* Mo(110) surface carrying 14.3 adsorbed chlorine atoms per nm², with no termination before adsorption, 0.84 nm² cell: r2SCAN+rVV10 (remark: a rebuilt layer, which a real surface needn't reach; this method missed its lab check on level shifts) work function 5.94 eV, ΔΦ relative to the unmodified surface 1.28 eV
* an adlayer of SiF on Co/Si-terminated CoSi2(110), 1.21 nm² cell: rev-vdW-DF2 (remark: at best metastable in rev-vdW-DF2) work function at a coverage of 12.4 per nm² 6.73 eV, layer-averaged Bader charge of the adsorbates at a surface density of 12.4 nm⁻² 0.11 e